C4Cl3CoO4Sn [R3]; M11; computed band gap: 9.79 eV
W2Ta3C5 [R-3m]; r2SCAN meta-GGA; computed band gap: 0.00 eV
HgSnSeTe [Amm2]; SCAN; computed band gap: 0.00 eV
BaSr3O4 [Cmmm]; HSE06 hybrid DFT; computed band gap: 4.19 eV
Ga7AlTeSe7 [P3m1], at 1 GPa; GW (G₀W₀@r²SCAN); computed band gap: 1.65 eV
VSi3C4 [R3m], on the lattice of NbSi3C4; DFT (PBEsol); computed band gap: 0.00 eV
KRuO3 [R-3]; DFT-LDA; computed band gap: 0.00 eV
Nb3Ta2W3 [Immm]; HSE06 hybrid DFT; computed band gap: 0.00 eV
ZnCdTe2 [P-4m2], +3% strain applied along the [110] axis; r2SCAN meta-GGA; computed band gap: 1.28 eV
Mn6NiBi2 [P-62m], -1% (10-10) biaxial strain; optB88-vdW; computed band gap: 0.00 eV
Cu5NiAl6 [Cmmm]; OFR2; computed band gap: 0.00 eV
Pb4CdS4Se [R3m]; r2SCAN meta-GGA; computed band gap: 0.85 eV